First-principles data

Formula, Space group, System, Method, "Near-Fermi-level density of states (DOS, window half-width ≈ 0.4 eV) [states/eV per atom]"
FeIrV6, Pm-3, "point defect Co_Fe, 1 in 4", DFT-LDA, 0.867